Compound, System, Method, Cu-N bond length in the transition state (breaking bond) [Å], "d_TS(N-H), forming bond [Å]", "Absolute value of the transition-state imaginary frequency, frozen slab [cm-1]", "Q_ads^TS (Bader, net) [e]", ΔE_ZPE‡ for the forward reaction [eV]
reaction Cu(iPr-amd)* + H* → Cu* + HiPr-amd* on Al/Cu-terminated η2-CuAl(001) (axes b < c < a), "HiPr-amd: N,N'-diisopropylacetamidine, iPr-amd: N,N'-diisopropylacetamidinate", rev-vdW-DF2, 2.07, 1.41, 1207, -0.98, -0.04